DFT results

[PBEsol at r2SCAN's lattice] monoclinic HfO2, nitrogen-tin pair (N_i–Sn_Hf), net charge 0, oxygen site of coordination number 3, defect symmetry C1: bond length N-O (at the defect) = 1.328 Å